DFT results

compound	symmetry	method	formation energy from the elements [eV atom⁻¹]
Cd3Cu2O5	Immm	r²SCAN+U	-1.01